Computed values

[rev-vdW-DF2] CH3NC(CH2)NCH3 adsorbed on RhSi(011) (MnP type, b < a < c setting) with Si termination: shortest bond from adsorbate C to surface Rh = 2.36 Å, shortest bond from adsorbate N to surface Si = 1.80 Å, C-C bond length within the adsorbate = 1.40 Å, longest C-N bond length within the adsorbate = 1.47 Å